First-principles data

adsorbate-free W(110), surface W atom (bonded to 10 W, and to C and Ru of the adsorbate; 0.1 Å above the adsorbate-free surface's top heavy atom) beside reacted tricarbonyl(1,3-cyclohexadiene)ruthenium (split into C8H8O2Ru (on W) and CO (on W)), adsorbate coverage of 0.88 per nm² by RPBE ΔSCF on r2SCAN+rVV10 geometries (remark: its lab check passed, but had no case like this; other products may be lower) -> core-level W 4f7/2 binding energy (from the Fermi level, calibrated to one measured line) 31.38 eV, core-level W 4f7/2 binding-energy shift (relative to the substrate's own line) -0.01 eV